{"compound": "rhombohedral LaAlO3", "space_group": "R-3c", "system": "Ge migration by the interstitial mechanism, path: the lowest for long-range travel along one line, charge +4", "method": "HSE06", "remark": "rough, as the host's stress is far from linear; a rival form or path lies close; not checked against measurements", "migration volume (positive if pressure raises the barrier) [Å³]": 4.6, "strain derivative of the migration barrier for biaxial strain in the (001) plane (tensile positive) [meV/%]": -81, "minimum strain derivative of the migration barrier over orientations, uniaxial stress along [100] (tensile strain positive) [meV/%]": -140, "(∂Em/∂ε)_max over orientations, uniaxial stress along [100], tension positive [meV/%]": 138}